Compound; System; Method; Remark; ⟨d⟩ of the stretching bonds [angstrom]
amorphous SiO₂ surface carrying 4.1 × 10¹⁴ OH/cm²; "band of the Si-O stretch of OH bonded to Si (mixed with the motion of the slab's own bonds; 4 modes per cell) at the reacting site before the step O-H* + SiMe2(NMe2)2 → O-SiMe(NMe2)2* + CH4, 1.5 nm² supercell"; rev-vdW-DF2; one small patch, and a learned potential made the glass; 1.633
bare Si(100), with buckled dimers (p(2×2)); "band of the Si-N stretch of N bonded to two C and Si (mixed with the motion of the slab's own bonds; one mode per cell) at the reacting site after the step Hf(NEtMe)4 → Hf(NEtMe)3* + NEtMe*, 1.2 nm² cell"; PBEsol; the product may have lower forms; 1.750
β-Si₃N₄(0001) with 6.0 NH₂/nm² and 6.0 NH/nm²; "band of the Si-C stretch of CH2 bonded to C and Si (mixed with the skeletal bend at Si bonded to C, two Cl and N; 2 modes per cell) at the reacting site after the step N-H* + Si(nPr)Cl3 → N-Si(nPr)Cl2* + HCl, 1.5 nm² supercell"; PBEsol; the product may have lower forms; 1.860